Simulation summary

| Formula | Space group | System | Theory | Result |
|---|---|---|---|---|
| Rh-In compound Rh7In | Fm-3m, No. 225 | - | MS0 | mean density of states in a window of roughly ±0.4 eV centred on EF 0.946 states/eV per atom |
| Ti2TaGe2 | P4/mbm | neutral Ti vacancy, 30-atom cell | LAK | mean density of states in a window of roughly ±0.4 eV centred on EF 0.492 states/eV per atom |
| Rh-Al compound RhAl2 | P-62m, No. 189 | palladium dopant on a rhodium site (Pd_{Rh}) (site 1 of 2), 11.1% Pd | GGA-PBEsol | mean density of states in a window of roughly ±0.4 eV centred on EF 0.294 states/eV per atom |
| Y6SbP2Se3 | P-1, No. 2 | chlorine dopant on a phosphorus site (Cl_{P}), 1 in 6 | mBEEF | mean density of states in a window of roughly ±0.4 eV centred on EF 0.349 states/eV per atom |
| Hf3Si2 | P4/mbm | Pb substituting for Si, 1 in 12 | r²SCAN | mean density of states in a window of roughly ±0.4 eV centred on EF 0.614 states/eV per atom |
| Zr2PtSi2 (zirconium platinum silicide) | Immm, No. 71 | neutral platinum antisite on the silicon site (Pt_{Si}), 35-atom cell | HSE | mean density of states in a window of roughly ±0.4 eV centred on EF 0.417 states/eV per atom |
| TiMo2VS8 | P3m1 | - | LDA | mean density of states in a window of roughly ±0.4 eV centred on EF 0.316 states/eV per atom; maximum local spin moment 0.000 μ_B |
| Ag9ZnIn2 | P4/mmm | Sn substituting for In, 1 in 4 | HSE | mean density of states in a window of roughly ±0.4 eV centred on EF 0.238 states/eV per atom |
| monoclinic Nb6C5 | - | lead dopant on a niobium site (Pb_{Nb}) (site 2 of 2), 1 in 18 | r²SCAN | mean density of states in a window of roughly ±0.4 eV centred on EF 0.347 states/eV per atom |
| BaLaPd2As2 (barium lanthanum palladium arsenide) | P-3m1, No. 164 | - | r2SCAN+SOC | mean density of states in a window of roughly ±0.4 eV centred on EF 0.318 states/eV per atom |
| VPt14Zn | P4/mmm | neutral O interstitial, 32-atom cell | HSE | mean density of states in a window of roughly ±0.4 eV centred on EF 0.698 states/eV per atom |
| Sc3ZnO (scandium zinc oxide) | P63/m, No. 176 | - | HISS | mean density of states in a window of roughly ±0.4 eV centred on EF 0.633 states/eV per atom |
| La-Pt-Ga-Al compound La2Pt4GaAl3 | P-4m2, No. 115 | neutral aluminum vacancy (V_{Al}) (5-fold site), 40-atom cell | MVS | mean density of states in a window of roughly ±0.4 eV centred on EF 0.628 states/eV per atom |
| ZrTi4NbN6 (zirconium titanium niobium nitride) | P2/m, No. 10 | neutral titanium vacancy (V_{Ti}) (site 1 of 2), 24-atom cell | vdW-DF-cx | mean density of states in a window of roughly ±0.4 eV centred on EF 0.362 states/eV per atom |
| Ti2CoAu | P21/m | - | BEEF-vdW | mean density of states in a window of roughly ±0.4 eV centred on EF 0.938 states/eV per atom |
| gamma-erbium trihydride | - | - | HISS | mean density of states in a window of roughly ±0.4 eV centred on EF 0.004 states/eV per atom; maximum local spin moment 2.945 μ_B |